With r2SCAN, we obtain for the TiBiSe2 (11-20) surface (space group P-6m2) (3.5-Å-thick slab) (remark: doubtful) a magnetization M of 0.28 μ_B/atom.

Calculations on the point defect P_C (site 3 of 3) in Ta3Mo5C4N4 (space group Cm) (1 out of 8) with r²SCAN+SOC yield a mean density of states in a window of roughly ±0.4 eV centred on E_F of 0.329 states/eV per atom.